DFT results

[HSE06 hybrid DFT] TiTa2NbC4 (space group P4mm), (110) surface, 8.8 Å film: computed band gap Eg = 0.00 eV
[MS-PBEl] Mg2LaAu4Zn (space group R-3m): density of states within about 0.2 eV of the Fermi energy = 0.467 states/eV per atom
[r2SCAN+rVV10] Ag3MnP2O8 (space group P-1), neutral vacancy on the O sublattice (V(O)) (site 4 of 4), supercell size: 42 atoms: total magnetic moment per cell = 12 μ_B, highest spin moment of any atom = 3.522 μ_B
[optB88-vdW] Sc2IrCo3 (space group R-3m): density of states within about 0.4 eV of the Fermi energy = 1.247 states/eV per atom